Computed values

## Fe adatom on bare AlN(10-10)
r2SCAN+rVV10 results
nearest N neighbor distance in the transition-state geometry of the most favorable hop: 2.09 Å
adatom height at the transition state of the easiest hop, relative to the clean surface's outermost atom: 1.50 Å
Bader charge at the transition state for the most favourable hop: 0.07 e
absolute value of the Hirshfeld-projected spin moment on the adatom, easiest-hop TS: 3.78 μ_B

## lone Hf adatom on TiN(111) with a complete NH adlayer where the next N atoms would sit
r2SCAN+rVV10 results
remark: an idealized termination
nearest N neighbor distance in the transition-state geometry of the most favorable hop: 1.90 Å
adatom height at the transition state of the easiest hop, relative to the clean surface's outermost atom: 0.26 Å
Bader charge at the transition state for the most favourable hop: 2.23 e
absolute value of the Hirshfeld-projected spin moment on the adatom, easiest-hop TS: 0.00 μ_B